Computed values

Crystal  Symmetry  System  Theory  Remark  Result
monoclinic ordered In0.75Ga0.25P0.75As0.25  No. 8  +2.4% biaxial strain in (001), no Poisson relaxation  GGA-PBEsol  without LO-TO splitting  highest phonon wavenumber at q = 0 (without LO–TO splitting) 320 1/cm
trigonal ordered Cs0.5Rb0.5CdP  No. 164  -  PET-OMat-S (machine-learned potential)  -  cell volume per atom 32.5 Å3/atom
tetragonal CSi3  No. 115  -  r2SCAN meta-GGA  -  DOS within ~0.2 eV of E_F 0.082 states/eV per atom
tetragonal intermetallic Ti2MoAu  No. 123  -  PET-MAD-S 1.6 (machine-learned potential)  -  Voigt–Reuss–Hill shear modulus 66.55 GPa; VRH-averaged elastic modulus E 174.1 GPa; second-order elastic constant C11 244.9 GPa; second-order elastic constant C12 124.8 GPa; second-order elastic constant C13 95.49 GPa; second-order elastic constant C33 239.3 GPa